Simulation summary

We ran DFT (PBEsol) on Zn3SSe2 [Imm2] and found that its me* is 0.11 m_e. We ran DFT (PBE) on O24 V1 Zr11 [Pmm2] and found that its me* is 2.73 m_e. When Lu1 O3 Sc1 [R32] is calculated with DFT (r2SCAN) (remark: doubtful), the me* is 3.56 m_e. When Sr4Ti3O10 [I4/mmm] (+1.6% uniaxial strain along [100], other dimensions held) is calculated with DFT (PBEsol), the me* is 0.61 m_e. We ran DFT (PBE) on Cs1 O1 Rb1 [F-43m] (-1% equibiaxial strain in (001)) and found that its me* is 0.34 m_e. We ran revPBE+D3(BJ) on Al1 Ga5 N6 [Cm] (-1.2% [010] uniaxial strain) and found that its me* is 0.19 m_e. When La4 O9 Y2 [C2/m] (at p = 10 GPa) is calculated with DFT (r2SCAN), the me* is 1.13 m_e. When Al1 Ni2 Sb1 Ti2 [R3m] (-1.6% equibiaxial strain in (0001)) is calculated with DFT (PBEsol), the me* is 0.80 m_e. We ran DFT (LDA) on S1 Se7 W4 [Pm] (+2.4% shear deformation between [010] and [001]) (remark: doubtful) and found that its me* is 0.44 m_e. When Sc2BiAlO6 [R3] is calculated with DFT (r2SCAN), the me* is 0.93 m_e. When CsH2PO4 [P21/m] is calculated with DFT (PBE), the me* is 0.48 m_e. We ran DFT (PBEsol) on Cs2S3 [Cmc21] and found that its me* is 0.64 m_e. When Y4Sc2InGaN8 [Cm] (-2.4% biaxial strain in the (001) plane) is calculated with DFT (PBEsol), the me* is 0.28 m_e. We ran DFT (PBE) on ScPb2TaO6 [Amm2] and found that its me* is 0.36 m_e. When Al1 Ga3 P4 [Amm2] (at p = 6 GPa) is calculated with rSCAN (remark: doubtful), the me* is 0.45 m_e. We ran rVV10 on RbKAl2H8 [Cmmm] and found that its me* is 0.42 m_e. When Hf1 O6 Pb2 Zr1 [Fm-3m] is calculated with DFT (PBEsol), the me* is 0.26 m_e. We ran DFT (PBEsol) on As2 Ga2 Sr1 [P21/c] (-1% equibiaxial strain in (001)) and found that its me* is 0.30 m_e. When Pb8 S3 Se5 [Pm] (-0.8% equibiaxial strain in (001)) is calculated with rev-vdW-DF2 (remark: doubtful: the gap is so narrow that the bands may be inverted), the me* is 0.13 m_e. When a 2D sheet of Mo1 S2 Se6 W3 (under an in-plane biaxial strain of +2%) is calculated with DFT (PBE), the me* is 0.36 m_e. We ran DFT (r2SCAN) on Cd2 Ga1 In3 O8 [R-3m] and found that its me* is 0.20 m_e. When In1 O4 V1 [Cmmm] is calculated with DFT (r2SCAN), the me* is 0.95 m_e. When HfZrSn2S8 [P3m1] is calculated with DFT (LDA), the me* is 0.55 m_e. We ran DFT (r2SCAN) on In4SiGe3O14 [R-3m] (-3% uniaxial strain along [1-100]) and found that its me* is 0.23 m_e.